Computed values

formula	space group	functional	result
NiGeS	No. 29	r²SCAN+rVV10	density 6.18 g/cm³; energy above competing phases 8 meV/atom; cohesive energy 4.45 eV/atom
BaZr2Ti4O13	C2/m	r²SCANh, of the electrons alone, at long wavelengths	birefringence 0.063; refractive index 2.095